C6H8Cl2F3N3 [Cmcm] | r2SCAN+rVV10 | Vzz(Cl): -4.91 ×10²¹ V/m² | (Vxx − Vyy)/Vzz at the Cl site: 0.16 | magnitude of the Cl quadrupole coupling constant: 9.69 MHz | highest NQR transition frequency for Cl: 4.87 MHz
RbGeAt3 [P21/m] | r2SCAN+rVV10 | Vzz(Rb): -1.29 ×10²¹ V/m² | (Vxx − Vyy)/Vzz at the Rb site: 0.30 | magnitude of the Rb quadrupole coupling constant: 4.15 MHz | highest NQR transition frequency for Rb: 2.11 MHz | Vzz(Ge): -5.58 ×10²¹ V/m² | (Vxx − Vyy)/Vzz at the Ge site: 0.09